First-principles data

| crystal | system | method | remark | mean effective coordination number of Sr | mean bond length of Sr [Å] | mean Bader charge of Sr [e] | shortest distance from Sr to O vacancy [Å] | mean change in the bond vectors far from the dopants [Å] |
|---|---|---|---|---|---|---|---|---|
| a free-standing (101) film of 6 cation layers cut from tetragonal (P42/nmc) Hf0.5Zr0.5O2 | indexed on a 3.6 × 3.6 × 5.2 Å cell, Hf and Zr in alternate planes, with 2 H2O taken up on each face, doped with 1 Sr for Hf and 1 O vacancy per 45 Å² cell, dopants in the middle layers | r2SCAN+rVV10 | not checked against measurements | 7.9 | 2.487 | 1.60 | 4.05 | 0.15 |